Calculated properties

Au$_{2}$Nb$_{3}$ in I4/mmm, tetragonal
functional: HISS+SOC
mean density of states in a window of roughly ±0.2 eV centred on E$_{F}$: 0.518 states/eV per atom

CuZnHgBSe4 in I-4, -0.5% uniaxial strain along [100]
functional: DFT (PBEsol)
electron effective mass: 0.05 m0

Zr8Rh in I4/mmm
functional: BEEF-vdW
ΔH$_{f}$: -0.12 eV atom⁻¹

Cu$_{3}$Ta$_{2}$ in P4/nmm, tetragonal
functional: SCAN
calculated E$_{g}$: 0.00 eV

uranium diantimonide in P4/nmm, tetragonal
functional: PBEsol+SOC
remark: not the ground state
mean density of states in a window of roughly ±0.2 eV centred on E$_{F}$: 1.930 states/eV per atom
largest on-site spin moment: 1.342 μB
max. abs. orbital moment on a single atom: 2.423 μB
experiment: ordered moment 1.9 μB (ZrSiS type, for U)

CaZn7O12 in Im-3, +3% biaxial strain in the (001) plane
functional: SevenNet-0 (machine-learned potential)
volume: 11.2 Å^3/atom

Al$_{3}$Ga$_{2}$InN$_{6}$ in P3m1, trigonal
functional: PET-OMat-S (machine-learned potential)
bulk elastic modulus: 169 GPa

NbAu in P4/mmm
functional: HISS
mean density of states in a window of roughly ±0.2 eV centred on E$_{F}$: 0.515 states/eV per atom
Fermi velocity averaged over the Fermi surface: 7.334 10⁵ m/s

SiO2 in P6222, +2.4% uniaxial strain along [0001]
functional: G0W0+BSE
electron–hole binding energy of the lowest direct excitonic state: 1.141 eV
index of refraction n at a wavelength of 589 nm accounting for electron-hole attraction: 1.525
experiment: unstrained SiO2 (high (β) quartz, P6222): refractive index 1.54 (at 589 nm, average over directions, high-temperature form); unstrained SiO2 (α-quartz, P3121): exciton binding energy 0.6 eV (single crystal, approximate, absorption edge minus first exciton peak)

Cd$_{2}$Sr$_{3}$P$_{4}$ in C2/m, monoclinic
functional: r2SCAN meta-GGA
bulk elastic modulus: 54 GPa

Zn$_{4}$Sr$_{3}$Si$_{2}$ in C2/m, monoclinic, (001)-plane biaxial strain: +2.25%
functional: DFT (PBEsol)
volume: 24.2 Å^3/atom

Hf4AlC2Te in P-6m2
functional: DFT (PBEsol)
ΔH$_{f}$: -0.80 eV atom⁻¹